Calculated properties

- orthorhombic Mg<sub>3</sub>SSe<sub>2</sub> [Imm2, No. 44]: GGA-PBEsol (remark: doubtful) orientationally averaged effective hole mass (harmonic average) 1.051 m0
- WMo3S8 [P-6m2], +1% biaxial strain in the (0001) plane, other dimensions held: GFN1-xTB (tight binding) (remark: doubtful: it relaxed to a cell whose proportions differ from the given one's by over 8%) orientationally averaged effective hole mass (harmonic average) 0.848 m0, ΔE vs. the undeformed cell 2.195 meV/atom, half-trace of the in-plane stress tensor (compression negative) 1.974 GPa
- monoclinic Cd<sub>4</sub>SSe<sub>3</sub> [Cm, No. 8], +3% uniaxial strain along [010], other dimensions held: GGA-PBEsol orientationally averaged effective hole mass (harmonic average) 0.179 m0, ΔE vs. the undeformed cell 5.273 meV/atom, uniaxial tensile stress (negative in compression) 2.214 GPa
- orthorhombic Al<sub>4</sub>PAs<sub>3</sub> [Pmm2, No. 25], +2.25% biaxial strain in the (001) plane: r²SCAN+D3(BJ) orientationally averaged effective hole mass (harmonic average) 0.278 m0
- hexagonal NaInGeS<sub>4</sub> [P6<sub>3</sub>, No. 173], at 2 GPa: DFT-LDA (remark: doubtful) orientationally averaged effective hole mass (harmonic average) 1.495 m0
- tetragonal Sr<sub>2</sub>ZrHfO<sub>6</sub> [P4/mmm, No. 123]: GGA-PBE (remark: doubtful) orientationally averaged effective hole mass (harmonic average) 1.274 m0
- monoclinic Ag<sub>3</sub>SiP<sub>7</sub> [P2<sub>1</sub>/m, No. 11]: r²SCAN orientationally averaged effective hole mass (harmonic average) 0.551 m0
- Ba2HfZrO6 [Fm-3m], -3% biaxial strain in the (001) plane: GGA-PBEsol (remark: doubtful) orientationally averaged effective hole mass (harmonic average) 1.152 m0
- BaSrHf2O6 [P4/mmm], +3.6% shear strain between [110] and [001]: rev-vdW-DF2 orientationally averaged effective hole mass (harmonic average) 1.185 m0
- rhombohedral MnPSe<sub>3</sub> [R-3, No. 148], +1.5% shear strain between [11-20] and [1-100]: rev-vdW-DF2 (remark: doubtful) orientationally averaged effective hole mass (harmonic average) 1.080 m0
- rhombohedral KSn<sub>4</sub>P<sub>3</sub>O<sub>12</sub> [R3c, No. 161]: revTPSS orientationally averaged effective hole mass (harmonic average) 2.191 m0
- rhombohedral InAlS<sub>3</sub> [R3c, No. 161]: GGA-PBEsol orientationally averaged effective hole mass (harmonic average) 0.650 m0
- monoclinic Cd<sub>3</sub>ZnTe<sub>2</sub>Se<sub>2</sub> [Pm, No. 6], -2.25% biaxial strain in the (001) plane: PBE+D4 orientationally averaged effective hole mass (harmonic average) 0.163 m0
- rhombohedral Cs<sub>2</sub>TeCl<sub>3</sub>I<sub>3</sub> [R3m, No. 160]: DFT-LDA (remark: doubtful) orientationally averaged effective hole mass (harmonic average) 1.214 m0
- rhombohedral GeSi<sub>6</sub> [R3m, No. 160]: GGA-PBEsol orientationally averaged effective hole mass (harmonic average) 0.209 m0
- orthorhombic CaGa<sub>2</sub>S<sub>4</sub> [Cccm, No. 66], -0.75% uniaxial strain along [100]: GGA-PBEsol (remark: doubtful) orientationally averaged effective hole mass (harmonic average) 0.713 m0